DFT results

Crystal & Space group & Case & Method & Remark & Result \\
\hline
Sr2AuGe3 & No. 69 & Zn_Au center, on 1 of 4 sublattice sites & GGA-PBEsol & - & ΔE_sub 0.9 eV \\
GeSi5 & No. 146 & neutral v_Ge center (site 2 of 2), supercell of 48 atoms & HSE & doubtful & total spin moment per cell 0.250 μB; maximum site-projected spin moment 0.025 μB \\
MgYAuAg & - & slab model of the (110) surface, thickness: approx. 7 Å & WC & - & WF 3.5 eV \\
columbium (Nb) & - & slab model of the (111) surface, ~11 Å thick, outermost Nb replaced by W & HSE & - & WF 5.1 eV \\